SnCl4 + CH3OH → Sn(CH3O)Cl3 + HCl (gas-phase protonolysis) by ωB97M-V//ωB97X-D3(BJ) → Eckart tunneling factor at the highest transition state (100 °C) 1, Eckart tunneling factor at the highest transition state (200 °C) 0.99, Eckart tunneling factor at the highest transition state (300 °C) 0.99, Eckart tunneling factor at the highest transition state (400 °C) 0.99
unsupported (001) thin film of brookite-phase TiO2 with 2 cation layers, indexed on a 9.2 × 5.4 × 5.1 Å cell, bare by one-shot HSE06 on r2SCAN+rVV10 orbitals and geometries (remark: not checked against measurements; the film left that phase as it relaxed, and what it became depends on the search; one-shot gaps come out too wide in this compound; the k-mesh can miss a band edge) → electron affinity (mean of both faces) 3.54 eV, calculated band gap (counting any surface states) 5.87 eV
dissociation of adsorbed CH3CH2CH2C into CH3CH2CHC* and H* on Si-terminated C54 TiSi2(111) by harmonic transition-state theory on r2SCAN+rVV10//rev-vdW-DF2 (remark: the same calculation in rev-vdW-DF2 missed its lab check on barriers) → log10 of the forward rate constant in s⁻¹ (200 °C) 5.7, log10 of the forward rate constant in s⁻¹ (300 °C) 6.9, log10 of the forward rate constant in s⁻¹ (400 °C) 7.8, log10 of the backward rate constant in s⁻¹ (300 °C, per site at unit coverages) 7.5
cubic yttrium oxide, Zn at an interstitial site by r²SCAN → distance from the Zn atom to its nearest neighbour, O (charge 0) 2.16 Å, distance from the Zn atom to its nearest neighbour, O (charge -1) 1.99 Å
pristine Co(0001), C atom (in C5H5Mg; bonded to H, 2 C and Mg; one of 5 alike) of reacted MgCp2 (split into C5H5Mg (on Co) and C5H5 (on Co)), coverage 1.19 per nm² by RPBE ΔSCF on r2SCAN+rVV10 geometries (remark: not checked against measurements; other products may be lower; the hole is probably overscreened in this small cell; a charge-transfer final state, so the main line may lie higher) → core-level C 1s binding-energy shift (relative to C bonded to H, 2 C and Mg in gaseous MgCp2, after adding the adsorbate-free surface's work function) -0.57 eV
diamond cubic silicon (Fd-3m, no. 227), Sc at an interstitial site, charge +1, spin 1, about C3v symmetry, nucleus: Si with 4 Si at 2.31 to 2.44 Å and 1 Sc at 2.55 Å, 2.55 Å from the atom with the most spin by HSE06 (remark: the ground state is unsure; the isotropic part lacks core polarization) → isotropic ²⁹Si hyperfine coupling a 6.09 MHz, axial ²⁹Si hyperfine coupling b (A∥ = a + 2b) 0.17 MHz
RhCl* on Cl-precovered Rh(111), 3.0 Cl nm⁻², 1.01 nm² cell by rev-vdW-DF2 (remark: this method missed its lab check on clean surfaces) → formation energy (against Rh(s), HCl(g) and H2(g)) 0.29 eV, change in adsorption energy from the clean surface (positive if weaker) 0.06 eV
amorphous oxide of In and Zn in the atomic ratio 1:1, Zn atom (bonded to 3 O; to 4 O without the defect; 1.59 Å from the defect) at an O vacancy (charge 0; the missing O was bonded to 2 In and 2 Zn; nearest metals Zn at 1.6 Å, In at 2.0 Å, Zn at 2.1 Å, In at 2.3 Å and Zn at 3.4 Å) by r²SCAN (remark: not checked against measurements; a learned potential made the glass; it may ionize in a larger cell; with the core hole its sign may differ) → initial-state Zn 1s binding-energy shift (relative to its element's mean in the defect-free film) 0.95 eV, initial-state Zn 1s binding-energy shift (relative to the same atom without the defect) 0.84 eV
Ru(0001), with a quarter layer of O in hcp hollows (2×2), surface Ru atom (bonded to 9 Ru, and to S of the adsorbate; 1.2 Å below the adsorbate-free surface's top heavy atom) beside intact adsorbed H2S, coverage 0.99 per nm² by r2SCAN+rVV10 → shortest bond length Ru-Ru 2.59 Å, longest bond length Ru-Ru 2.72 Å, bond length Ru-S (to the adsorbate) 2.39 Å
otherwise clean Si(001)-2×1, with its top layer of Ge, reaction SiH2CH3* → SiH2* + CH3* (decomposition of an adsorbed fragment; the group's CH3 moves to a surface Ge atom that is two bonds from its site, and its Si atom bonds to a surface Ge atom that is two bonds from its site) at the two atoms of one dimer (Ge-SiH2CH3 and Ge-H), 2.36 nm² cell by transition-state theory on rev-vdW-DF2//r2SCAN+rVV10 (remark: r2SCAN+rVV10 missed its lab check on barriers; a state with two lone dangling bonds may have a lower, spin-polarized form; a structure isn't fully relaxed) → log10 of the rate constant of crossing the barrier in s⁻¹ (400 °C) -0.3, log10 of the rate constant of crossing the barrier in s⁻¹ (600 °C) 2.5, log10 of the rate constant of crossing the barrier in s⁻¹ (800 °C) 4.2, log10 of the rate constant of crossing the barrier in s⁻¹ (1000 °C) 5.4
indium gallium zinc oxide (R3m, no. 160), P at the O position, on the 3a site with 3 Ga neighbours at a mean 1.91 Å by r2SCAN with HSE06 band edges (remark: a lower state may be missing; an unsure finite-size correction; the host's gap may be too narrow; the carriers probably lie mostly on the host's atoms; this method missed its lab check) → transition level above valence band (+5/+3) 1.76 eV, transition level below conduction band (+5/+3) 1.27 eV, transition level above valence band (+3/+1) 1.90 eV, transition level below conduction band (+3/+1) 1.12 eV
the gas-phase dissociation AlMe2(OCH2CF3)⁻ → AlMe(OCH2CF3)⁻ + CH3 by ωB97M-V//ωB97X-D3(BJ) (remark: not checked against measurements) → dissociation energy at 0 K 2.23 eV
amorphous In-Ga-Zn oxide (In:Ga:Zn = 10:1:1), O atom (bonded to 3 In and 1 Zn; 3.79 Å from the defect) at an O vacancy holding two H (charge +2; as one H on metal and a hydroxyl; the missing O was bonded to 4 In; nearest metals In at 2.1 Å, In at 2.2 Å, In at 2.3 Å, In at 2.3 Å and In at 3.4 Å) by LAK on r2SCAN geometries (remark: such values missed their lab check; a learned potential made the glass) → quadrupole coupling C_Q of ¹⁷O -1.96 MHz
theta-TaN (P-6m2), B migration by the interstitial mechanism, path: the lowest for long-range travel within one plane by RPBE (remark: not checked against measurements) → migration barrier 0.54 eV
gaseous InEt2, name: diethylindium by binary-encounter-Bethe (BEB) theory on Hartree-Fock orbitals with an ωB97M-V threshold (remark: not checked against measurements) → total electron-impact ionization cross section at 8 eV 0.316 Å², total electron-impact ionization cross section at 10 eV 0.929 Å², total electron-impact ionization cross section at 12 eV 1.64 Å², total electron-impact ionization cross section at 15 eV 3.19 Å², total electron-impact ionization cross section at 20 eV 6.64 Å², total electron-impact ionization cross section at 30 eV 11.4 Å²
SiBr2I2(ads) → SiBr2I(ads) + I(ads) on Si-terminated tetragonal MoSi2(112) by RPBE//rev-vdW-DF2 → energy of the transition state relative to the gas-phase reactant -0.36 eV
one HF molecule on free-standing monolayer h-BN with a triangular nine-atom hole (six B and three N) whose 9 rim atoms each carry one H, in its physisorption well on the way in by r2SCAN+rVV10 → distance of its centre of mass from the sheet's mid-plane 0.58 Å, lateral distance of its centre of mass from the defect's centre 0.95 Å, angle between the line from the molecule's F to its H and the normal that points away from the sheet 118 degrees, Bader charge of the molecule -0.08 e, shortest distance from the molecule's H to the sheet's N 1.70 Å, F-H bond length in the molecule 0.972 Å
*Ti(NH2)I → *Ti(NH2) + *I on the N/Ti-terminated TiN(100) facet by harmonic transition-state theory on RPBE//rev-vdW-DF2 → log10 of the forward rate constant in s⁻¹ (200 °C) -1.1, log10 of the forward rate constant in s⁻¹ (300 °C) 1.3, log10 of the forward rate constant in s⁻¹ (400 °C) 3.0, log10 of the backward rate constant in s⁻¹ (300 °C, per site at unit coverages) 12.6
bare Mo(110), reaction [C8H17S]* + MoCl5 → Cl* + [C8H17S]MoCl4* at a full inhibitor layer of 1-octanethiol (bound by OctSH → C8H17S* + ½ H2; 5.9 per nm²), 1.54 nm² cell by optB88-vdW//r2SCAN+rVV10 (remark: not checked against measurements; its electronic state is in doubt) → reaction energy (from the separated reactants to the adsorbed products) -0.56 eV
gaseous pyrimidine⁺, doublet, rearranged, cation of: pyrimidine by ωB97X-D3(BJ) → least positive Hirshfeld charge on one N atom -0.09 e, most positive Hirshfeld charge on one N atom 0.00 e, lowest Hirshfeld spin population on one N atom 0.07, highest Hirshfeld spin population on one N atom 0.17
reaction NiCp2* → Ni(Cp)* + (Cp)* on Ni/Si-terminated NiSi(111) precovered with 1.9 (Cp) per nm², 1.54 nm² cell by rev-vdW-DF2 (remark: DFT didn't follow the whole path) → Ni-C distance in the transition state (breaking bond) 2.63 Å, magnitude of the transition state's imaginary frequency (rigid slab) 104 cm-1, net Bader charge on the adsorbate in the transition state -1.73 e, zero-point correction to the forward barrier -0.09 eV
4H-SiC(0001) surface with one OH bonded to each topmost Si atom, surface O atom (bonded to Si; accepting 2 H bonds from O; level with the adsorbate-free surface's top heavy atom) beside reacted 1,3-dimethylimidazol-2-ylidene (turned into C5H9N2 (with H from the slab, with no bond to the surface)), coverage 1.02 per nm² by r2SCAN on r2SCAN+rVV10 geometries (remark: an idealized termination; other products may be lower) → Bader charge of O (ground state) -1.53 e, Bader charge of O (with the core hole, counting its charge) -0.88 e
La/W co-doped tetragonal HfO2 (P42/nmc) with 6.25% La and 3.12% W on the cation sites, stress-free, one quasi-random Hf29La2WO64 cell by LDA (remark: the same calculation in r2SCAN+rVV10 missed its lab check; the tetragonal cell is distorted, and is tetragonal only on average) → energy relative to the polar Pca21 phase 15.2 meV per formula unit
beta-silicon nitride, Rh at the Si position, in its lowest form at each charge by HSE06 (remark: not checked against measurements) → lowest principal value of the elastic dipole (positive if it expands the crystal) (charge +1, Fermi level at the valence band top) 4.0 eV, middle principal value of the elastic dipole (positive if it expands the crystal) (charge +1, Fermi level at the valence band top) 10.8 eV, highest principal value of the elastic dipole (positive if it expands the crystal) (charge +1, Fermi level at the valence band top) 11.3 eV
sapphire (alumina), S at the O position, net spin 1 μB at charge +5 and 0 μB at charge +4 by DD-r2SCAN (remark: it has rearranged away from the named sites; an unsure charge correction; such barriers missed their lab check, and real ones can be far lower) → classical capture barrier from the configuration-coordinate curves (hole capture at charge +4) 0.03 eV, Marcus capture barrier (hole capture at charge +4) 0.03 eV
Cu2O(100) with 5.6 bridging OH/nm² (model of native copper oxide), reaction O-H* + Mo(MeCp)(CO)2(NO) → O-Mo(CO)2(NO)* + MeCpH (Mo(MeCp)(CO)2(NO) = dicarbonyl(methylcyclopentadienyl)(nitrosyl)molybdenum), 1.43 nm² cell, gas at 10 Pa by transition-state theory on rev-vdW-DF2//r2SCAN+rVV10 (remark: this method missed its lab check on sticking probabilities) → Arrhenius activation energy of the reaction from the adsorbed state (250 °C) 1.18 eV, log10 of the rate constant of the reaction from the adsorbed state in s⁻¹ (250 °C) 1.0, log10 of the reverse rate constant in s⁻¹ (250 °C) 10.0, log10 of the reaction probability per collision (250 °C) -11.2
low-cristobalite SiO2 (101) facet terminated by single silanols at 4.9/nm², O atom (in a molecule with no bond to the surface; bonded to H and C; accepting an H bond from O, donating an H bond to O) of intact adsorbed hexafluoroacetylacetone (enol), coverage 0.61 per nm² by PBEsol ΔSCF on r2SCAN+rVV10 geometries (remark: its lab check passed, but had no case like this) → core-level O 1s binding energy (from the vacuum level of the adsorbate-free surface, calibrated to one measured line) 540.43 eV, core-level O 1s binding-energy shift (relative to the substrate's own line) 2.49 eV
Ag (Fm-3m), 1/2⟨110⟩ 60° dislocation, Burgers vector 1/2⟨110⟩, line along ⟨110⟩, glide plane (111), dipole array with cores 25 Å apart by PBEsol (remark: not checked against measurements) → line energy (core and elastic parts) 0.421 eV/Å, prelogarithmic elastic factor 0.207 eV/Å, excess volume per unit length 3.1 Å³/Å
FeO⁺ → Fe⁺ + O in the gas phase by ωB97M-V//ωB97X-D3(BJ) (remark: not checked against measurements; the double hybrid and the other functionals disagree; a ground state's spin is unsure) → dissociation energy at 0 K 3.22 eV
substitutional Ti on the W site in amorphous W2N, mean over sites by RPBE on r2SCAN geometries (remark: not checked against measurements; a learned potential made the glass; some hops don't start from their lowest state; sites were chosen for an easy hop of the host's atom) → barrier to hop into a neighbouring W vacancy 0.81 eV
amorphous Ta2O5 with 4.7 OH per nm², reaction O-H* + Ru(EtCp)(dmpd) → O-Ru(dmpd)* + EtCpH (Ru(EtCp)(dmpd) = (2,4-dimethylpentadienyl)(ethylcyclopentadienyl)ruthenium), 1.27 nm² cell, gas at 10 Pa by transition-state theory on HSE06-D3(BJ)//r2SCAN+rVV10 (remark: r2SCAN+rVV10 missed its lab check on sticking probabilities; one patch of a glass that a learned potential made; the product can fall back, so it assumes a further step that takes 1 s; the saddle may be that of another motion; the slab has a lower form; with estimated vibrations) → log10 of the net rate per site in s⁻¹, ignoring competing reactions (150 °C) -9.6, log10 of the net rate per site in s⁻¹, ignoring competing reactions (250 °C) -7.7, log10 of the net rate per site in s⁻¹, ignoring competing reactions (350 °C) -8.2, log10 of the net rate per site in s⁻¹, ignoring competing reactions (450 °C) -8.0
hexagonal lanthanum oxide (P-3m1, no. 164), W at the La position, with the pure elements as reservoirs by HSE06 (remark: a hybrid suits this metal reservoir poorly; not checked against measurements) → formation energy with Fermi level in mid gap 4.03 eV, most stable charge with Fermi level in mid gap 3 e, formation energy with Fermi level at valence band top (charge +3) -3.88 eV, formation energy with Fermi level at valence band top (charge +2) -0.56 eV, formation energy with Fermi level at valence band top (charge 0) 6.82 eV, formation energy with Fermi level at valence band top (charge -1) 11.10 eV